Relaxed structures from a DFT study of these cases:
- H in place of one Pd atom in the top plane of the Pd(100) surface; H sits at the side of the vacancy
- H in place of one Pd atom 1.9 Å below the Pd(100) surface; H sits at the side of the vacancy
- H in place of one Pd atom 3.9 Å below the Pd(100) surface; H sits at the side of the vacancy

They can include metastable forms, forms that only their symmetry keeps from distorting, and reference structures, such as a clean host or a free molecule. Many lattices were held, and may come from another functional. Learned potentials proposed many of the starting structures, and made any amorphous part.

A slab (1 H and 47 Pd atoms), relaxed in rev-vdW-DF2 with the first 16 atoms held:
48
Lattice="7.8173 0 0 0 7.8173 0 0 0 23.3" pbc="T T F"
Pd 0 0 5.5
Pd 3.909 0 5.5
Pd 1.954 1.954 5.5
Pd 5.863 1.954 5.5
Pd 0 3.909 5.5
Pd 3.909 3.909 5.5
Pd 1.954 5.863 5.5
Pd 5.863 5.863 5.5
Pd 1.954 0 7.454
Pd 5.863 0 7.454
Pd 0 1.954 7.454
Pd 3.909 1.954 7.454
Pd 1.954 3.909 7.454
Pd 5.863 3.909 7.454
Pd 0 5.863 7.454
Pd 3.909 5.863 7.454
Pd 0.003 -0.001 9.402
Pd 3.907 0 9.402
Pd 1.955 1.953 9.396
Pd 5.863 1.953 9.402
Pd 0.002 3.91 9.405
Pd 3.908 3.91 9.405
Pd 1.955 5.867 9.399
Pd 5.863 5.864 9.408
Pd 5.863 0.005 11.347
Pd 5.864 3.903 11.348
Pd 1.955 0.007 11.366
Pd 0.017 1.947 11.361
Pd 3.893 1.948 11.362
Pd 1.954 3.907 11.354
Pd 0.016 5.872 11.362
Pd 3.893 5.871 11.362
Pd 5.863 1.943 13.288
Pd 0.011 3.909 13.28
Pd 3.898 3.909 13.281
Pd 5.863 5.874 13.267
Pd 0.026 7.814 13.337
Pd 3.884 7.815 13.337
Pd 1.954 1.905 13.354
Pd 1.954 5.908 13.355
Pd 5.862 0.009 15.229
Pd 3.927 1.971 15.234
Pd 7.798 1.969 15.233
Pd 5.864 3.904 15.215
Pd 3.963 5.836 15.203
Pd 7.763 5.837 15.203
H 1.967 2.156 15.349
Pd 1.952 3.953 15.253

A slab (1 H and 47 Pd atoms), relaxed in rev-vdW-DF2 with the first 16 atoms held:
48
Lattice="7.8173 0 0 0 7.8173 0 0 0 23.3" pbc="T T F"
Pd 0 0 5.5
Pd 3.909 0 5.5
Pd 1.954 1.954 5.5
Pd 5.863 1.954 5.5
Pd 0 3.909 5.5
Pd 3.909 3.909 5.5
Pd 1.954 5.863 5.5
Pd 5.863 5.863 5.5
Pd 1.954 0 7.454
Pd 5.863 0 7.454
Pd 0 1.954 7.454
Pd 3.909 1.954 7.454
Pd 1.954 3.909 7.454
Pd 5.863 3.909 7.454
Pd 0 5.863 7.454
Pd 3.909 5.863 7.454
Pd 0.006 0 9.399
Pd 3.905 0 9.403
Pd 1.955 1.949 9.398
Pd 5.863 1.953 9.406
Pd 0.003 3.909 9.406
Pd 3.907 3.911 9.403
Pd 1.956 5.868 9.402
Pd 5.861 5.866 9.403
Pd 1.956 0 11.378
Pd 5.86 0 11.351
Pd 0.014 1.942 11.362
Pd 3.897 1.947 11.36
Pd 1.956 3.912 11.351
Pd 5.862 3.912 11.35
Pd 0.01 5.876 11.359
Pd 3.897 5.876 11.369
Pd 5.867 1.942 13.268
Pd 0.015 3.907 13.268
Pd 3.897 3.911 13.284
Pd 5.863 5.877 13.283
Pd 0.033 -0.001 13.352
Pd 3.887 0.021 13.371
Pd 1.957 1.925 13.354
Pd 1.936 5.887 13.372
H 2.824 6.949 14.517
Pd 5.884 0.018 15.243
Pd 3.969 2.023 15.226
Pd 7.788 1.987 15.21
Pd 1.938 3.891 15.245
Pd 5.893 3.883 15.215
Pd 7.751 5.805 15.226
Pd 3.993 5.781 15.276

A slab (1 H and 47 Pd atoms), relaxed in rev-vdW-DF2 with the first 16 atoms held:
48
Lattice="7.8173 0 0 0 7.8173 0 0 0 23.3" pbc="T T F"
Pd 0 0 5.5
Pd 3.909 0 5.5
Pd 1.954 1.954 5.5
Pd 5.863 1.954 5.5
Pd 0 3.909 5.5
Pd 3.909 3.909 5.5
Pd 1.954 5.863 5.5
Pd 5.863 5.863 5.5
Pd 1.954 0 7.454
Pd 5.863 0 7.454
Pd 0 1.954 7.454
Pd 3.909 1.954 7.454
Pd 1.954 3.909 7.454
Pd 5.863 3.909 7.454
Pd 0 5.863 7.454
Pd 3.909 5.863 7.454
Pd 0 0 9.389
Pd 3.909 0 9.401
Pd 1.95 1.95 9.409
Pd 5.868 1.95 9.409
Pd 0 3.909 9.4
Pd 3.909 3.909 9.41
Pd 1.95 5.868 9.409
Pd 5.868 5.868 9.409
Pd 1.91 0.001 11.377
Pd 5.907 0.001 11.377
Pd 0 1.911 11.378
Pd 3.909 1.942 11.351
Pd 1.94 3.91 11.351
Pd 5.877 3.91 11.351
Pd 0 5.908 11.377
Pd 3.908 5.877 11.351
Pd 3.908 0.001 13.28
Pd 1.936 1.938 13.266
Pd 5.88 1.938 13.266
Pd 0 3.91 13.281
Pd 3.908 3.91 13.28
Pd 1.936 5.883 13.267
Pd 5.881 5.882 13.267
Pd 1.908 0.002 15.138
Pd 5.908 0.001 15.138
Pd 7.816 1.908 15.137
Pd 0 5.912 15.138
Pd 3.908 1.937 15.189
Pd 1.934 3.911 15.19
Pd 5.882 3.91 15.19
Pd 3.908 5.884 15.19
H 7.815 0.001 15.486

A slab (1 H and 47 Pd atoms), relaxed in rev-vdW-DF2 with the first 16 atoms held:
48
Lattice="7.8173 0 0 0 7.8173 0 0 0 23.3" pbc="T T F"
Pd 0 0 5.5
Pd 3.909 0 5.5
Pd 1.954 1.954 5.5
Pd 5.863 1.954 5.5
Pd 0 3.909 5.5
Pd 3.909 3.909 5.5
Pd 1.954 5.863 5.5
Pd 5.863 5.863 5.5
Pd 1.954 0 7.454
Pd 5.863 0 7.454
Pd 0 1.954 7.454
Pd 3.909 1.954 7.454
Pd 1.954 3.909 7.454
Pd 5.863 3.909 7.454
Pd 0 5.863 7.454
Pd 3.909 5.863 7.454
Pd 0.001 0 9.392
Pd 3.909 0 9.4
Pd 1.95 1.949 9.408
Pd 5.869 1.95 9.406
Pd 0 3.909 9.399
Pd 3.909 3.909 9.41
Pd 1.95 5.869 9.406
Pd 5.868 5.868 9.407
Pd 5.902 0.003 11.371
Pd 3.91 1.943 11.35
Pd 7.816 1.918 11.371
Pd 1.944 3.909 11.35
Pd 5.876 3.91 11.354
Pd 0.004 5.901 11.371
Pd 3.91 5.875 11.354
Pd 1.919 7.816 11.371
Pd 3.909 0 13.279
Pd 1.931 1.93 13.278
Pd 5.889 1.93 13.273
Pd 0 3.908 13.279
Pd 3.91 3.909 13.274
Pd 1.93 5.889 13.273
Pd 5.899 5.898 13.26
H 0.785 0.786 14.182
Pd 7.811 5.91 15.138
Pd 5.912 7.81 15.137
Pd 3.922 1.944 15.189
Pd 7.779 1.94 15.221
Pd 1.946 3.922 15.19
Pd 5.873 3.925 15.184
Pd 3.925 5.873 15.184
Pd 1.94 7.778 15.221

A slab (1 H and 47 Pd atoms), relaxed in rev-vdW-DF2 with the first 16 atoms held:
48
Lattice="7.8173 0 0 0 7.8173 0 0 0 23.3" pbc="T T F"
Pd 0 0 5.5
Pd 3.909 0 5.5
Pd 1.954 1.954 5.5
Pd 5.863 1.954 5.5
Pd 0 3.909 5.5
Pd 3.909 3.909 5.5
Pd 1.954 5.863 5.5
Pd 5.863 5.863 5.5
Pd 1.954 0 7.454
Pd 5.863 0 7.454
Pd 0 1.954 7.454
Pd 3.909 1.954 7.454
Pd 1.954 3.909 7.454
Pd 5.863 3.909 7.454
Pd 0 5.863 7.454
Pd 3.909 5.863 7.454
Pd 1.93 1.937 9.41
Pd 5.869 1.95 9.404
Pd 0.008 3.916 9.406
Pd 3.904 3.914 9.405
Pd 1.951 5.889 9.415
Pd 5.871 5.871 9.406
Pd 0.026 7.814 9.416
Pd 3.891 7.792 9.41
H 2.762 0.807 10.542
Pd 5.873 0.001 11.342
Pd 0.032 1.924 11.341
Pd 1.954 3.92 11.343
Pd 5.87 3.917 11.336
Pd 0.049 5.912 11.338
Pd 3.876 5.896 11.341
Pd 3.891 1.937 11.36
Pd 0.051 0.006 13.245
Pd 1.959 5.915 13.246
Pd 3.873 0.002 13.252
Pd 1.955 1.921 13.252
Pd 5.874 1.949 13.257
Pd 0.017 3.917 13.252
Pd 3.902 3.922 13.257
Pd 5.869 5.882 13.251
Pd 1.959 0.007 15.219
Pd 5.874 0.007 15.189
Pd 0.012 1.959 15.181
Pd 3.911 1.959 15.173
Pd 1.96 3.921 15.189
Pd 5.869 3.916 15.167
Pd 0.007 5.874 15.176
Pd 3.913 5.878 15.181

A slab (1 H and 47 Pd atoms), relaxed in rev-vdW-DF2 with the first 16 atoms held:
48
Lattice="7.8173 0 0 0 7.8173 0 0 0 23.3" pbc="T T F"
Pd 0 0 5.5
Pd 3.909 0 5.5
Pd 1.954 1.954 5.5
Pd 5.863 1.954 5.5
Pd 0 3.909 5.5
Pd 3.909 3.909 5.5
Pd 1.954 5.863 5.5
Pd 5.863 5.863 5.5
Pd 1.954 0 7.454
Pd 5.863 0 7.454
Pd 0 1.954 7.454
Pd 3.909 1.954 7.454
Pd 1.954 3.909 7.454
Pd 5.863 3.909 7.454
Pd 0 5.863 7.454
Pd 3.909 5.863 7.454
Pd 1.947 1.923 9.405
Pd 5.867 1.943 9.396
Pd 0.007 3.911 9.402
Pd 3.898 3.912 9.396
Pd 1.951 5.897 9.413
Pd 5.865 5.871 9.402
Pd 0.036 7.814 9.414
Pd 3.876 7.809 9.406
Pd 0.024 1.914 11.322
Pd 3.882 1.927 11.299
Pd 1.946 3.911 11.325
Pd 5.862 3.908 11.327
Pd 0.04 5.903 11.33
Pd 3.868 5.887 11.323
Pd 5.866 7.808 11.326
H 2.744 0.788 12.117
Pd 1.924 1.92 13.249
Pd 5.857 1.935 13.248
Pd 0.004 3.904 13.244
Pd 3.888 3.904 13.248
Pd 1.944 5.89 13.245
Pd 5.859 5.867 13.246
Pd 0.027 7.808 13.245
Pd 3.874 7.787 13.25
Pd 3.896 1.942 15.177
Pd 7.806 1.947 15.183
Pd 1.941 3.903 15.191
Pd 5.854 3.9 15.16
Pd 3.901 5.852 15.184
Pd 7.811 5.857 15.177
Pd 1.939 7.803 15.22
Pd 5.857 7.806 15.192
